Computed values

When Al- and P-codoped o-Hf0.5Zr0.5O2 (Pca2₁), Al at 3.12% and P at 3.12% of the cation sublattice (0 GPa, Hf15Zr15AlPO64 quasirandom supercell, single configuration, single domain, 1-axis on the long axis, 3-axis on the polarization vector as defined from cubic fluorite) is calculated with DFT-r2SCAN (remark: not checked against measurements), the elastic stiffness constant C44 is 74 GPa, the elastic stiffness constant C55 is 53 GPa and the elastic stiffness constant C66 is 92 GPa.

We ran DFT (LDA) on Ba- and W-codoped o-HfO2 (Pca2₁), Ba at 6.25% and W at 6.25% of the cation sublattice (0 GPa, Hf28Ba2W2O64 quasirandom supercell, single configuration, single domain, 1-axis on the long axis, 3-axis on the polarization vector as defined from cubic fluorite) (remark: not checked against measurements) and found that its elastic stiffness constant C44 is 85 GPa, its elastic stiffness constant C55 is 81 GPa and its elastic stiffness constant C66 is 117 GPa.

When polar orthorhombic (Pca21) ZrO2 with Mg on 6.25% of the cation sites and Mo on 6.25% of the cation sites (stress-free, one quasi-random Zr28Mg2Mo2O64 cell, single domain, axis 1 the long one and 3 along the polarization as counted from fluorite) is calculated with DFT (LDA) (remark: not checked against measurements), the elastic stiffness constant C44 is 79 GPa, the elastic stiffness constant C55 is 82 GPa and the elastic stiffness constant C66 is 115 GPa.

We ran DFT-PBEsol on polar orthorhombic (Pca21) HfO2 with Lu on 6.25% of the cation sites and compensating vacancies on 1.56% of the O sites (coherently strained (001) film, +2% biaxial, disorder represented by one Hf30Lu2O63 quasirandom cell, single ferroelectric domain, 1-axis long, 3-axis parallel to the fluorite-referenced polarization) (remark: not checked against measurements) and found that its elastic stiffness constant C44 is 80 GPa, its elastic stiffness constant C55 is 65 GPa and its elastic stiffness constant C66 is 99 GPa.

When ZrO2:(Al,Cl) in the polar Pca2₁ phase, 3.12% cation-site Al and 1.56% anion-site Cl (0 GPa, Zr31AlO63Cl quasirandom supercell, single configuration, single domain, 1-axis on the long axis, 3-axis on the polarization vector as defined from cubic fluorite) is calculated with r2SCAN+rVV10 (remark: not checked against measurements), the elastic stiffness constant C44 is 85 GPa, the elastic stiffness constant C55 is 78 GPa and the elastic stiffness constant C66 is 115 GPa.

When HfO2:(V,N) in the polar Pca2₁ phase, 12.5% cation-site V and 6.25% anion-site N (0 GPa, Hf28V4O60N4 quasirandom supercell, single configuration, single domain, 1-axis on the long axis, 3-axis on the polarization vector as defined from cubic fluorite) is calculated with DFT-PBEsol (remark: not checked against measurements), the elastic stiffness constant C44 is 76 GPa, the elastic stiffness constant C55 is 46 GPa and the elastic stiffness constant C66 is 90 GPa.

We ran DFT-r2SCAN on polar orthorhombic (Pca21) Hf0.5Zr0.5O2 with Ba on 6.25% of the cation sites and compensating vacancies on 3.12% of the O sites ((111) film at 0% biaxial strain, one quasi-random Hf15Zr15Ba2O62 cell, single domain, axis 1 the long one and 3 along the polarization as counted from fluorite) (remark: not checked against measurements) and found that its elastic stiffness constant C44 is 85 GPa, its elastic stiffness constant C55 is 73 GPa and its elastic stiffness constant C66 is 99 GPa.